Calculated properties

## orthorhombic Ti₃O₃N₂ (Cmcm), C at the N position (C_N)
HSE06 results
remark: further charges may be stable
(+3/-1) thermodynamic transition level above the valence band edge: 1.62 eV
(+3/-1) thermodynamic transition level below the conduction band edge: 1.11 eV